Calculated properties

Task: estimate the LDA result for MgPt4Zn3 in I4/mmm (+2.4% biaxial strain in the (100) plane).
Answer: density of electronic states g(E) within roughly 0.2 eV on either side of the Fermi level 0.236 states/eV per atom

Task: estimate the PBEsol+DMFT result for V$_4$C$_3$O in R-3m, #166.
Answer: calculated bandgap 0.00 eV

Task: estimate the r2SCAN+rVV10 result for C$_7$H$_7$NO$_3$S in P-1, #2.
Answer: effective mass of electrons 2.57 m₀

Task: estimate the HSE12s result for Lu4Sc2IrO12 in P1.
Answer: maximum local spin moment 1.562 Bohr magnetons